Simulation summary

Formula	Symmetry	Functional	Result
Ni5Ga2Al	I4/mmm, #139	r²SCAN	ω_p 4.68 eV; root-mean-square Fermi velocity 4.38 ×10⁵ m/s; ρ_0 × λ 10.8 ×10⁻¹⁶ Ω m²; ħω_p,min 4.12 eV; ω_p,max 5.65 eV; resistivity × MFP along the best axis 8.48 ×10⁻¹⁶ Ω m²
RaSr2Se3	P-3m1, #164	r²SCAN+rVV10 shifted to the HSE06 gap	n_o(589 nm) 2.28; refractive index n_c at 589 nm 2.30
RhGeTe	P21/c, #14	r²SCAN	stiffness coefficient c44 67.4 GPa; stiffness coefficient c55 64.0 GPa; stiffness coefficient c66 89.2 GPa; stiffness coefficient c15 7.7 GPa; stiffness coefficient c25 -13.9 GPa; stiffness coefficient c35 -25.0 GPa
VMn2As4	C2/m, #12	HSE	calculated electronic band gap 0.00 eV
CaBi2F11	Ibam, #72	r²SCAN	ω_p 1.57 eV; root-mean-square Fermi velocity 2.60 ×10⁵ m/s; ρ_0 × λ 55.8 ×10⁻¹⁶ Ω m²; ħω_p,min 0.54 eV; ω_p,max 1.97 eV; resistivity × MFP along the best axis 36.6 ×10⁻¹⁶ Ω m²
ZnGa12Al7	R-3, #148	r²SCAN	worst-axis ρ_0λ 11.6 ×10⁻¹⁶ Ω m²
Mg2CoH4	Cmcm, #63	r²SCAN	main component V_zz of the EFG tensor at Mg -2.00 ×10²¹ V/m²; asymmetry parameter η of the Mg EFG tensor 0.64; absolute value of the nuclear quadrupole coupling constant of magnesium 9.64 MHz; highest NQR transition frequency for Mg 2.71 MHz; main component V_zz of the EFG tensor at Co -1.78 ×10²¹ V/m²; asymmetry parameter η of the Co EFG tensor 0.58
Rh2GeSb	Pmc21	r²SCAN	stiffness coefficient c11 236 GPa; stiffness coefficient c12 112 GPa; stiffness coefficient c13 118 GPa; stiffness coefficient c22 209 GPa; stiffness coefficient c23 107 GPa; stiffness coefficient c33 275 GPa
Fr2Ga2SeS3	P1, #1	HSE	calculated electronic band gap 3.86 eV
C16H22Fe3N2O20P4	P-1	r²SCAN+rVV10	electron occupation of the 2p subshell per nitrogen atom 2.6; centre of gravity of the occupied N 2p states with respect to the Fermi energy -8.55 eV; electron occupation of the 1s subshell per hydrogen atom 0.5; centre of gravity of the occupied H 1s states with respect to the Fermi energy -8.72 eV; electron occupation of the 3d subshell per iron atom 6.2; centre of gravity of the occupied Fe 3d states with respect to the Fermi energy -3.55 eV
CaCdSnCl6	P-31c, #163	r²SCAN+rVV10	calculated electronic band gap 3.32 eV
Ba2RhIn	Amm2, #38	r²SCAN	CIELAB lightness 76; a* 4; yellowness (b*) -2; chroma in the CIE L*a*b* colour space 4